Calculated properties

ωB97M-V/SMD//B3LYP-D4 with no outer waters gives aqueous [BiF2(H2O)5]⁺ (distorted pentagonal bipyramidal, singlet) a HOMO energy level (E_HOMO) of -10.768 eV, a LUMO level (possibly a diffuse orbital) of 0.582 eV, a ΔG_solv (implicit solvent) of -405.8 kJ/mol and a μ (center-of-mass origin) of 13.57 D.
ωB97M-V/SMD//B3LYP-D4 with no outer waters predicts that aqueous [Ru(NH3)2(H2O)4]³⁺ (octahedral, doublet) has a HOMO energy level (E_HOMO) of -10.529 eV, a LUMO level (possibly a diffuse orbital) of -1.601 eV, a ΔG_solv (implicit solvent) of -1910.9 kJ/mol and a μ (center-of-mass origin) of 3.51 D.